We ran r2SCAN with HSE06 band edges on interstitial H in MgCdO2 (Cm) (in the growth that favours it most) and found that its formation energy (E<sub>F</sub> = E<sub>g</sub>/2) is -0.20 eV.